Computed values

zinc blende magnesium monosulfide, neutral Mg vacancy, 54-atom cell
functional: vdW-DF-C09
total spin moment ms of the cell: 2 μB
maximum local spin moment: 0.380 μB

NiGaAlO₄ (Imma), Cd-for-Ga substitution, 1 in 4
functional: DFT (r2SCAN)
remark: not the ground state
total spin moment ms of the cell: 7 μB
maximum local spin moment: 1.589 μB